According to PBEsol, a single Pb atom adsorbed on Rh(110) has a distance to the nearest Rh atom (at its lowest site) of 2.82 Å, a height above the clean surface's outermost atom (at its lowest site) of 1.59 Å, a Bader charge (at its lowest site) of 0.40 e and a magnitude of its Hirshfeld spin moment (at its lowest site) of 0.00 μB.